DFT results

crystal & system & method & remark & Hill bulk modulus [GPa] & Hill shear modulus [GPa] \\
\hline
Ca-substituted polar orthorhombic Hf0.75Zr0.25O2 with Ca on 3.12% of cation sites and 1.56% of the O sites vacant to compensate it & fully relaxed Hf23Zr8CaO63 supercell, one special quasi-random structure & DFT-PBEsol & not checked against measurements & 212 & 104 \\
Tb-substituted polar orthorhombic ZrO2 with Tb on 12.5% of cation sites and 3.12% of the O sites vacant to compensate it & fully relaxed Zr28Tb4O62 supercell, one special quasi-random structure & r²SCAN+rVV10 & not checked against measurements; a more distorted form of the stress-free polar phase is lower & 207 & 89 \\
polar Pca2₁ phase of ZrO2 with 3.12 cat.% Ba and 3.12 cat.% W & fully relaxed Zr30BaWO64 supercell, one special quasi-random structure & DFT-PBEsol & not checked against measurements; uncertain, as one strain is very soft & 184 & 93 \\